1. amorphous InGaZnO4, Zn atom (bonded to 5 O; 2.81 Å from the defect) at an O vacancy holding two H (charge 0; as two H on metals; the missing O was bonded to 3 In and 1 Zn; nearest metals Zn at 1.9 Å, In at 2.2 Å, In at 2.2 Å, In at 2.3 Å and Zn at 3.0 Å): HSE06 on r²SCAN geometries (remark: such values missed their lab check; a learned potential made the glass) ⁶⁷Zn NMR quadrupolar coupling parameter C_Q 23.7 MHz